zinc-blende boron phosphide(110) surface in F-43m, slab thickness = 14.4 Å
functional: HSE
calculated band gap: 1.18 eV
experiment: bulk BP (zinc blende, F-43m): band gap = 2.0 eV

orthorhombic Ta2TiGe6(001) surface in C222, slab thickness = 6.7 Å
functional: GGA-PBEsol
calculated band gap: 0.00 eV

cubic In2Ti6Se in Fm-3m
functional: r²SCAN
calculated band gap: 0.20 eV

tetragonal Ni4CaGe6(001) surface in I-42m, slab thickness = 8.7 Å
functional: r2SCAN+SOC
calculated band gap: 0.00 eV

LaAsS in Pnma, (010) surface, 7.9 Å film
functional: HSE
calculated band gap: 0.38 eV

monoclinic Al2Cu2Ni(010) surface in Cm, slab thickness = 5.3 Å
functional: HISS
calculated band gap: 0.00 eV

TiCo2Si, (110) film, about 8 Å thick, with Ni for the outermost Co
functional: r²SCAN
calculated band gap: 0.00 eV

orthorhombic HgAg2SiSe4 in Pmn2_1
functional: HSE
calculated band gap: 1.05 eV